Calculated properties

Task: estimate the rev-vdW-DF2 result for Cd₃ZnS₄ (P3m1, No. 156) (cell parameters taken from Cd₃ZnSe₄).
Answer: calculated band-gap energy 0.68 eV

Q: What does PBE give for CsCl-type VMn (under +3.6% shear between [001] and [110])?
A: The average electron speed at the Fermi level is 4.900 10⁵ m/s, the E(ε) − E(0) is 4.772 meV per atom and the shear component of the stress tensor is 3.462 GPa.

Task: estimate the PBE0@PBE result for NaTlO (P63mc) (+0.5% biaxial strain in the (0001) plane).
Answer: calculated smallest valence-to-conduction band gap at the same k-point 3.395 eV

Q: What does GFN1-xTB (tight binding) give for SiGe (Ama2, No. 40) (under +4.5% shear between [001] and [010])?
A: The E(ε) − E(0) is 7.067 meV per atom and the shear component of the stress tensor is 2.166 GPa.